Q: What does r2SCAN-D4/SMD//B3LYP-D4 give for the aqueous cleavage of the Zn-O bond of Zn(OH)(H2O)2-OGa(OH)2(H2O) (a cluster model of an oxide of In, Ga, Zn or Sn, such as IGZO or ITO) by HF with H3O⁺ (reactants plus 3 explicit H2O, preformed etchant complex conc. 1 M, incoming group attaches to the metal first) (remark: this method missed its lab check; includes the metal's uptake of water; the metal may hold too few waters; forms with a further bridge, which can be much lower, were left out)?
A: The relative Gibbs energy of the pre-reactive complex (25 °C, separated reactants as zero) is -70.6 kJ mol⁻¹, the relative Gibbs energy of TS1 (Zn-F formation, 25 °C, separated reactants taken as zero) is -46.7 kJ mol⁻¹, the relative Gibbs energy ΔG of the intermediate (bond uncleaved, incoming non-water group bound to the metal, 25 °C, separated reactants as zero) is -71.2 kJ mol⁻¹, the Gibbs energy at 25 °C of the second transition state, where the zinc–oxygen bond breaks, referenced to infinitely separated reactants is -56.3 kJ mol⁻¹ and the G(product complex) − G(separated reactants) at 25 °C is -66.5 kJ mol⁻¹.